interstitial H near the interface of SiO2 on Si0.75Ge0.25(110) strained to Si, 0.1 Å into the Si0.75Ge0.25 from interface 2, bonded to 1 O at charge +1, bonded to 1 Si at charge -1 | HSE06 (remark: one site in one model; its depth differs with its charge; this method missed its lab check; includes rebonding) | mass-weighted displacement ΔQ between the charge states (+1/-1): 12.6 amu^½ Å
monoclinic P21/c HfO₂ with 6.25% cation-site Al doping and 1.56% of O sites vacant for charge compensation, in-plane lattice fixed to the polar phase's (001) plane at -3% biaxial strain, most stable orientation of this phase, one Hf₃₀Al₂O₆₃ special quasirandom structure | r2SCAN+rVV10 | effective coordination number of Al: 5.3 | mean bond length of Al: 1.911 Å | effective coordination number of Hf: 6.5 | mean bond length of Hf: 2.094 Å | effective coordination number of O: 3.3 | mean bond length of O: 2.082 Å
w-GaN:B with B at 8.33% of cation sites, (0001) film, εxx = εyy = +2%, single SQS cell (Ga₄₄B₄N₄₈) | LDA (remark: not checked against measurements) | lattice constant a: 3.163 Å | lattice constant c: 5.010 Å
Al(C₂H₅)₃Cl* → Al(C₂H₅)₂Cl* + C₂H₅* on Al-terminated Al₃Ta(110) | harmonic transition-state theory on RPBE//rev-vdW-DF2 (remark: only an estimate, as no saddle converged) | log10 of the forward rate constant in s⁻¹ (200 °C): 8.6 | log10 of the forward rate constant in s⁻¹ (300 °C): 9.4 | log10 of the forward rate constant in s⁻¹ (400 °C): 9.9 | log10 of the backward rate constant in s⁻¹ (300 °C, per site at unit coverages): 6.6
hydroxylated m-ZrO₂(1̄11) with 4.5 × 10¹⁴ bridging OH/cm², reaction O-H* + HfCl4 → O-HfCl3* + HCl at a full inhibitor layer of aniline (bound by aniline + OH* → C6H6N* + H2O; 2.3 per nm²), 1.33 nm² of surface per supercell | rev-vdW-DF2//r2SCAN+rVV10 (remark: not checked against measurements; the separated products may be too high) | reaction energy (from the separated reactants to the separated products): -1.04 eV
Si₀.₅Ge₀.₅(100)-(2×1) with one F per dimer atom, etch step (*Ge)2SiF2 + F2(g) → (*Ge)SiF3 + *GeF (F2 breaking the Si-Ge back bond; once the site has reacted with 1 F2), initial Si site coordination: 2 F at 1.58/1.59 Å + 2 Ge at 2.37/2.37 Å, A_cell = 1.22 nm² | r2SCAN+rVV10 (remark: not checked against measurements; one random arrangement of the alloy) | adsorption energy before reaction (negative if bound): -0.19 eV | reaction energy (from the separated reactants to the product): -7.06 eV | reaction energy (from the separated reactants to the product, at the best site found): -7.24 eV
low-density a-InGaZnO₄ (ρ = 4.75 g/cm³), O atom (bonded to 2 In and 2 Ga; 3.16 Å from the defect) at interstitial H (charge -1; as H on metal; nearest metals Ga at 1.6 Å, In at 2.6 Å, Zn at 2.7 Å, In at 3.4 Å and Ga at 3.6 Å) | HSE06 on r2SCAN geometries (remark: such values missed their lab check; a learned potential made the glass; usually not the lowest form at this charge; the sign means little, as η is near 1) | quadrupole coupling C_Q of ¹⁷O: 3.75 MHz
monoclinic HfO2 (space group P21/c), Y on Hf's site, charge 0, spin 1/2, about C1 symmetry, nucleus: Y with 7 O at 2.16 to 2.37 Å, part of the defect, 2.37 Å from the atom with the most spin | r2SCAN on HSE06 geometries (remark: a lower, rearranged state exists) | net spin on the atom (in its Voronoi cell): -0.005 electrons
tetragonal lead(II) titanate (space group P4mm), aluminum in an interstitial position, best-case growth conditions for incorporation, μ_Al = -4.23 eV with the elemental standard state as zero | r2SCAN with HSE06 band edges (remark: a lower state may be missing; not checked against measurements) | formation energy with Fermi level at valence band top (charge +3): -2.50 eV | formation energy with Fermi level at valence band top (charge +2): 0.26 eV | formation energy with Fermi level in mid gap: 2.09 eV
H loss from SiHOH* to give SiOH* and H* on the Si-terminated (101̄1) facet of hexagonal-phase MoSi₂ | harmonic transition-state theory on r2SCAN+rVV10//rev-vdW-DF2 (remark: the same calculation in rev-vdW-DF2 missed its lab check on barriers; the saddle has no imaginary mode on a rigid slab) | log10 of the forward rate constant in s⁻¹ (200 °C): 11.6 | log10 of the forward rate constant in s⁻¹ (300 °C): 12.0 | log10 of the forward rate constant in s⁻¹ (400 °C): 12.3 | log10 of the backward rate constant in s⁻¹ (300 °C, per site at unit coverages): 7.7
wolfram | RPBE | change in relaxed volume from rev-vdW-DF2's: 2.4 %
amorphous 3:1:1 indium-gallium-zinc oxide, O atom (bonded to 3 In; 2.59 Å from the defect) at an O vacancy (charge +2; the missing O was bonded to 2 In and 2 Zn; nearest metals In at 2.0 Å, Zn at 2.3 Å, Zn at 2.3 Å, In at 3.0 Å and Zn at 3.4 Å) | r²SCAN (remark: not checked against measurements; a learned potential made the glass; includes a lasting rearrangement of the glass; without the cell's charged background, about 0.2 eV higher per unit of positive charge; with the core hole its sign may differ) | initial-state O 1s binding-energy shift (relative to its element's mean in the defect-free film): -0.17 eV | initial-state O 1s binding-energy shift (relative to the same atom without the defect): 0.36 eV
RuAl (space group Pm-3m), under a constant hydrostatic pressure of 4 GPa, in tension along [100], other stresses relaxed, stress and strain counted from the hydrostatic state | r²SCAN | transverse strain (along [010], at 15% tensile strain): -4.0 % | transverse strain (along [010], at 16.4% tensile strain): -4.4 % | transverse strain (along [010], at 17.5% tensile strain): -4.8 % | transverse strain (along [010], at 18.1% tensile strain): -5.0 % | transverse strain (along [010], at 18.8% tensile strain): -5.3 % | transverse strain (along [010], at 20% tensile strain): -5.8 %
cubic diamond (carbon), hydrogen in an interstitial position, charge-neutral paramagnetic centers with 1 unpaired electron, N_def = 1×10^20 cm^-3 | r2SCAN + T-matrix and Boltzmann transport (remark: this method missed its lab check; leaves out scattering by the defect's spin or reorientation) | mean phonon-defect scattering rate from the force-constant change alone (4 THz): 0.060 ns⁻¹ | mean phonon-defect scattering rate from the force-constant change alone (6 THz): 0.33 ns⁻¹ | mean phonon-defect scattering rate from the force-constant change alone (8 THz): 1.2 ns⁻¹ | mean phonon-defect scattering rate from the force-constant change alone (12 THz): 9.9 ns⁻¹ | mean phonon-defect scattering rate from the force-constant change alone (16 THz): 71 ns⁻¹ | mean phonon-defect scattering rate from the force-constant change alone (24 THz): 52 ns⁻¹
[Hg(C₃H₄N₂)(OH)(H₂O)]+ in aqueous media, T-shaped, singlet, ligand bound by 1 ring N, protonated at ring N; ligand, in any protonation state: pyrazole | B3LYP-D4/C-PCM with no outer waters | O-H bond length of the most positive H: 0.970 Å | zero-point energy: 286.5 kJ/mol | coordination number of Hg: 3
gaseous GeH2(NHMe2), name: (dimethylamine)dihydridogermanium | ωB97X-D3(BJ) | Ge-H distance (center to ligand): 1.597 Å | Ge-N distance: 2.134 Å | H-Ge-H angle: 93 degrees | H-Ge-N angle: 87 degrees